Task: estimate the HSE06-D3(BJ) on r2SCAN+rVV10 geometries result for one O2 molecule on unsupported graphene with a divacancy whose 4 dangling-bond sites are occupied by N in place of C (remark: r2SCAN+rVV10 missed its lab check on the few such cases measured; the molecule can also react with the sheet).
Answer: adsorption energy (in its physisorption well, negative if bound) -0.110 eV

Q: What does RPBE on rescaled rev-vdW-DF2 geometries give for atomic C on the N-terminated ε-TaN(10-11) surface (1.2 C atoms/nm², most stable site) (remark: the same calculation in rev-vdW-DF2 missed its lab check on pure metals)?
A: The adsorption energy (C taken from gaseous CH4 minus 2 H2, negative if exothermic) is 2.12 eV.

Q: What does rev-vdW-DF2 on r2SCAN+rVV10 geometries give for one CO2 molecule on free-standing monolayer h-BN with a 13-atom hole (the three rings about one B) whose 9 rim atoms each carry one H (remark: r2SCAN+rVV10 missed its lab check on the few such cases measured)?
A: The adsorption energy (in its physisorption well, negative if bound) is -0.218 eV.

Task: estimate the r2SCAN+rVV10 on rescaled rev-vdW-DF2 geometries result for atomic N on the Mo/Si-terminated tetragonal MoSi2(110) surface (1.9 N atoms/nm², most stable site) (remark: the same calculation in rev-vdW-DF2 missed its lab check on pure metals).
Answer: adsorption energy (N taken from gaseous NH3 minus 3/2 H2, negative if exothermic) -0.46 eV